According to r2SCAN ΔSCF on r2SCAN+rVV10 geometries, a Si atom (in C5H16NSi2; bonded to N and 3 C) of reacted SiMe3(NHSiMe3) (split into C5H16NSi2 (on Pt) and CH3 (on Pt)) on bare Pt(111) (coverage 0.94 per nm²) (remark: its lab check passed, but had no case like this; other products may be lower) has a Si 2p3/2 binding energy (referenced to the Fermi level, calibrated to one measured line) of 100.46 eV.
At the r2SCAN ΔSCF on r2SCAN+rVV10 geometries level, a surface Si atom (bonded to 3 Ge, and to O of the adsorbate; 0.6 Å below the adsorbate-free surface's top heavy atom) beside intact adsorbed CO2 on bare Si0.5Ge0.5(100), with buckled dimers (p(2×2)) (coverage 0.82 per nm²) (remark: one random arrangement of the alloy) shows a Si 2p3/2 core ionization energy (relative to the vacuum level of the surface with no adsorbate, calibrated using one experimental peak) of 104.67 eV, a Si 2p3/2 core-level shift with respect to the substrate line of 0.46 eV, a Si 2p3/2 initial-state shift vs. the substrate line of 0.27 eV and a final-state contribution to the Si 2p3/2 core-level shift relative to the substrate peak of 0.19 eV.